Computed values

According to DFT (r2SCAN), Be incorporated on the Zn sublattice in zinc-blende ZnS has a Bader charge of the Be atom (defect charge 0) of 1.68 e.
According to DFT (r2SCAN), Be incorporated on the Ta sublattice in ferroelectric TaLiO$_{3}$ [#161] (remark: this charge state isn't settled) has a Bader charge of the Be atom (defect charge +3) of 1.76 e, a Bader charge of the Be atom (defect charge +2) of 1.76 e, a Bader charge of the Be atom (defect charge +1) of 1.76 e, a Bader charge of the Be atom (defect charge 0) of 1.76 e and a Bader charge of the Be atom (defect charge -3) of 1.76 e.
At the DFT (r2SCAN) level, Be incorporated on the Ca sublattice in fluorite CaF$_{2}$ shows a Bader charge of the Be atom (defect charge 0) of 1.79 e and a Bader charge of the Be atom (defect charge -2) of 0.42 e.